Computed values

With HSE, we obtain for a two-dimensional (2D) nanosheet of SnGeSb4Te8 (remark: doubtful: the k-points may have missed a band edge, or a crossing of bands) a valence band maximum below the vacuum level of 5.33 eV.
Calculations on SnWO5 (Cc, #9) ([010] axis strained uniaxially by -1%) with r²SCAN yield a calculated min. direct gap of 1.898 eV.